First-principles data

diffusive transport of chlorine along the Σ3[1-10](112) symmetric tilt GB in copper (fcc) by RPBE (remark: the same calculation in r2SCAN missed its lab check; may depend on the cell's width) -> Q along [1-10] (formation + migration) 0.87 eV, activation energy difference relative to bulk diffusion, along the easiest direction -0.37 eV, segregation-corrected activation energy difference, Qgb + E_seg − Q_bulk (easiest direction) -0.90 eV
Ta diffusion along the (10-12)[1-210] symmetric tilt grain boundary in hcp Ru by RPBE (remark: the same calculation in r2SCAN missed its lab check) -> Q along [1-210] (formation + migration) 3.66 eV, Q along [10-1-1] (formation + migration) 4.19 eV, activation energy difference relative to bulk diffusion, along the easiest direction -1.08 eV, segregation-corrected activation energy difference, Qgb + E_seg − Q_bulk (easiest direction) -1.56 eV
H diffusion along the Σ5 (310)[001] symmetric tilt grain boundary in bcc Mo by RPBE (remark: the same calculation in r2SCAN missed its lab check) -> Q along [001] (formation + migration) 0.39 eV, Q along [1-30] (formation + migration) 0.42 eV, activation energy difference relative to bulk diffusion, along the easiest direction 0.23 eV, segregation-corrected activation energy difference, Qgb + E_seg − Q_bulk (easiest direction) -0.51 eV
Ti diffusion along the coincidence interface of Rh(111) with Ti-terminated TiN(111), matched at 16:13 surface cells, rotated by 13.9°, TiN strained by -0.4% and -0.4% by PBEsol (remark: the same calculation in r2SCAN missed its lab check; an idealized interface; metastable, as the host can rebuild around the defect) -> Q along [-101] (formation + migration) 3.54 eV, Q along [1-21] (formation + migration) 3.54 eV, activation energy difference relative to bulk diffusion, along the easiest direction -0.54 eV, segregation-corrected activation energy difference, Qgb + E_seg − Q_bulk (easiest direction) -0.43 eV
silver impurity diffusion along the Σ7 [-111](321) STGB of FCC rhodium by r²SCAN (remark: this method missed its lab check) -> Q along [-111] (formation + migration) 1.75 eV, Q along [1-45] (formation + migration) 2.05 eV, activation energy difference relative to bulk diffusion, along the easiest direction -1.70 eV, segregation-corrected activation energy difference, Qgb + E_seg − Q_bulk (easiest direction) -2.00 eV
O diffusion along the coincidence interface of Ru(0001) with N-terminated TiN(111), matched at 16:13 surface cells, rotated by 13.9°, TiN strained by 0.3% and 0.3% by r²SCAN (remark: this method missed its lab check; an idealized interface; some host atoms leave their sites in the lowest form) -> Q along [2-1-10] (formation + migration) 2.85 eV, Q along [01-10] (formation + migration) 2.85 eV, activation energy difference relative to bulk diffusion, along the easiest direction 1.71 eV, segregation-corrected activation energy difference, Qgb + E_seg − Q_bulk (easiest direction) -0.29 eV
grain-boundary diffusion of C along the Σ11 (113)[1-10] symmetric tilt boundary of fcc Ir by PBEsol (remark: the same calculation in r2SCAN missed its lab check) -> Q along [1-10] (formation + migration) 1.26 eV, Q along [33-2] (formation + migration) 1.39 eV, activation energy difference relative to bulk diffusion, along the easiest direction -0.48 eV, segregation-corrected activation energy difference, Qgb + E_seg − Q_bulk (easiest direction) -1.14 eV
diffusion of In along the Cu(111)–TaN(0001) coincidence boundary, with N-terminated WC-type TaN, periodic interface cell with 4:3 surface cells, 30° between the lattices, TaN strain -0.6% × -0.6% by PBEsol (remark: the same calculation in r2SCAN missed its lab check; an idealized interface) -> Q along [-101] (formation + migration) 0.99 eV, Q along [1-21] (formation + migration) 0.99 eV, activation energy difference relative to bulk diffusion, along the easiest direction -0.81 eV, segregation-corrected activation energy difference, Qgb + E_seg − Q_bulk (easiest direction) -0.82 eV
manganese diffusion along the CSL heterointerface of Rh(111) and Al-terminated α-phase Al2O3(0001), periodic interface cell with 3:1 surface cells, 30° between the lattices, Al2O3 strain -2.2% × -2.2% by PBEsol (remark: the same calculation in r2SCAN missed its lab check; an idealized interface; the cell's two interfaces act on each other across the thin layer) -> Q along [-101] (formation + migration) 2.79 eV, Q along [1-21] (formation + migration) 2.79 eV, activation energy difference relative to bulk diffusion, along the easiest direction -1.11 eV, segregation-corrected activation energy difference, Qgb + E_seg − Q_bulk (easiest direction) -1.32 eV
Si self-diffusion along the Σ7 (321)[-111] symmetric tilt grain boundary in diamond-cubic Si, charge state q = 0 by r²SCAN (remark: not checked against measurements) -> Q along [-111] (formation + migration) 3.20 eV, Q along [1-45] (formation + migration) 3.29 eV
grain boundary diffusion of Si in bcc W along the Σ5(310)[001] symmetric tilt boundary by PBEsol (remark: the same calculation in r2SCAN missed its lab check) -> Q along [001] (formation + migration) 2.31 eV, Q along [1-30] (formation + migration) 2.31 eV, activation energy difference relative to bulk diffusion, along the easiest direction -2.66 eV, segregation-corrected activation energy difference, Qgb + E_seg − Q_bulk (easiest direction) -3.62 eV